## clean TiN(100) slab, etch step *Ti + *NH2 + HF(g) → *Ti-F + NH3(g) (HF turning NH2 into NH3; once the site has reacted with 2 HF), surface area of 1.16 nm² per cell
r2SCAN+rVV10 results
length of the new Ti-F bond in the product: 2.39 Å

## hydroxylated anatase TiO2(001) with 4.7 terminal OH/nm², etch step *Ti + *OH + HF(g) + NH3(g) → *Ti-F + H2O(g) + NH3(g) (HF turning OH into H2O, with NH3 as the proton's relay), surface area of 1.28 nm² per cell
r2SCAN+rVV10 results
length of the new Ti-F bond in the product: 1.80 Å

## β-Si3N4(0001) (NH2: 6.0 nm⁻², NH: 6.0 nm⁻²), etch step (*N)2(*NH)TiF + HF(g) → (*N)2TiF2···*NH2 (HF adding across the Ti-N back bond (to *NH); Ti in place of the reacting Si atom), simulation cell of 1.50 nm²
r2SCAN+rVV10 results
length of the new Ti-F bond in the product: 1.89 Å
length of the new N-H bond in the product: 1.03 Å